When the etch step *RuO + *F → RuOF(g) (the Ru is an adatom, and takes F from the terrace) on Ru(0001) at a terrace loading of 4.0 F/nm² (periodic surface cell, 1.01 nm² in area) is calculated with RPBE//r2SCAN+rVV10 (remark: not checked against measurements; a structure isn't fully relaxed), the reaction energy to the adsorbed product in its most stable configuration found is -0.58 eV.

When CCCHCHCC* dissociation into CCHCHCC* and C* on Mo(321) is calculated with optB88-vdW//rev-vdW-DF2 (remark: not checked against measurements), the ΔE_rxn (species adsorbed separately) is -0.19 eV.